Compound & Symmetry & Case & Functional & Remark & Result \\
\hline
ScK3H4F2 & P-1 & - & PET-MAD-S 1.6 (machine-learned potential) & - & enthalpy of formation -1.44 eV per atom \\
(001) AgNbHf surface & P4/nmm & 9.6 Å slab & PBEsol & - & electron work function 3.99 eV \\
(100) Ag2CaSiSe4 surface & I222 & 10.6 Å slab & rev-vdW-DF2 & - & CBM depth below vacuum 4.80 eV \\
InSc2YN4 & P2/m & - & r2SCAN & - & directionally averaged hole effective mass (harmonic mean) 0.445 m_0 \\
Ba2MgAs2 & Cmc21 & Cs substituting for Ba (7-fold site), 1 in 12 & PET-OMat-S (machine-learned potential) & - & substitution energy 2.18 eV \\
AlV3Nb2 & R-3m & hafnium substituting for vanadium, site fraction 1/12 & LDA & doubtful: it includes the strain energy of another functional's geometry & substitution energy 0.79 eV \\
sphalerite-type CdTe & - & gadolinium substituting for cadmium, site fraction 1/16 & PBEsol & doubtful & substitution energy -0.89 eV \\
(010) Mg2GeSiN4 surface & Pmn2_1 & 11.4 Å slab & HSE06 & - & computed direct band gap 3.182 eV \\
Zr2TeSe & Amm2 & - & PET-OMat-S (machine-learned potential) & - & speed of sound (shear waves, polycrystal) 2.804 km/s; Debye temperature from elastic constants 330.1 K \\
AlGa3Mg2O8 & R3m & neutral oxygen vacancy (next to 2 Ga and 2 Mg), 28-atom supercell, referenced to the pure elements & PBEsol & - & E_form 5.33 eV \\
(010) GaAuS2 surface & Cc & 8.4 Å slab & GW (G0W0@r²SCAN) & - & computed direct band gap 3.378 eV \\
(110) Al3Cu2Sr4 surface & C2/m & 15.5 Å slab & HSEsol & doubtful: it includes the strain energy of another functional's geometry & specific surface energy 0.73 J/m2 \\